| formula | symmetry | case | method | E_vac − E_VBM [eV] |
|---|---|---|---|---|
| Ti2Na2O5 | C2/m | (001) face | r²SCAN | 6.0 |
| TaI4 | C2/m | (101) face | r²SCAN+rVV10 | 5.6 |
| Zn2NI | Pnma | (011) face | r²SCAN | 6.2 |
| PdGeF6 | R-3 | (01-12) face | r²SCAN | 8.8 |